At the r²SCAN+U level, trigonal RbW2MoO8 (P-3m1) shows an ab-plane effective electron mass of 1.4 m_e and an electron effective mass along c of 37 m_e. According to r²SCAN, TiN (P63/mmc) has an imaginary dielectric function ε_2 (interband only) at 0.5 eV of 9.1, an imaginary dielectric function ε_2 (interband only) at 0.75 eV of 12, an imaginary dielectric function ε_2 (interband only) at 1 eV of 11, an imaginary dielectric function ε_2 (interband only) at 1.25 eV of 24, an imaginary dielectric function ε_2 (interband only) at 1.5 eV of 14 and an imaginary dielectric function ε_2 (interband only) at 2 eV of 12. At the r²SCAN level, trigonal Mg2Ti4CN (P-3m1) shows a free-carrier plasma frequency of 3.40 eV, an RMS Fermi velocity of 3.37 ×10⁵ m/s, a λ × ρ_0 of 15.3 ×10⁻¹⁶ Ω m², a smallest principal plasma frequency of 2.05 eV, a Drude plasma energy (maximum over directions) of 3.90 eV and a ρλ product along the best axis of 11.6 ×10⁻¹⁶ Ω m². According to r²SCAN, monoclinic Ba2RhNpS6 (C2/m) has a conduction-band effective mass of 2.70 m_e. At the r²SCAN+U+rVV10 level, CsMnInCl6 (P312) shows a magnetization M of 0.56 μ_B/atom. According to r²SCAN, orthorhombic HoVB4 (Pbam) has an average interband ε₂ between 800 and 2500 nm of 27. At the r²SCAN+U level, CsNa2CeI6 (R3) shows a NN Ce–I separation of 3.16 Å, a NN Na–I separation of 3.19 Å and a NN Cs–I separation of 3.74 Å. At the r²SCAN level, tetragonal GdHoCu2O2Se2 (P4mm) shows a ΔE to next VB (same spin) of 0.00 eV. At the HSE06 level, C13H14N2O4 (P21) shows a calculated min. direct gap of 4.32 eV and a calculated band gap with SOC of 4.30 eV. According to HSE06, triclinic SrGa2(SeO3)4 (P-1) has a calculated min. direct gap of 5.73 eV and a calculated band gap with SOC of 5.69 eV. At the r²SCAN level, cubic TiVWIr (F-43m) shows a 3d-projected electron count per Ti site in the occupied bands of 2.9, an occupied Ti 3d band centre relative to E_F of -2.61 eV, a 3d-projected electron count per V site in the occupied bands of 3.8, an occupied V 3d band centre relative to E_F of -2.45 eV, a 5d-projected electron count per W site in the occupied bands of 5.2 and an occupied W 5d band centre relative to E_F of -2.36 eV. At the r²SCAN level, Ba2AgZn2 (Amm2) shows an elastic modulus c44 of 15.4 GPa, an elastic modulus c55 of 13.6 GPa and an elastic modulus c66 of 18.5 GPa.